First-principles data

Crystal & Space group & System & Theory & Ionization energy [eV] \\
\hline
Sr2InNbO6 & P21/c & (010) surface, ending in O over O and Sr, from the bulk band edges & DFT-HSE06 & 7.6 \\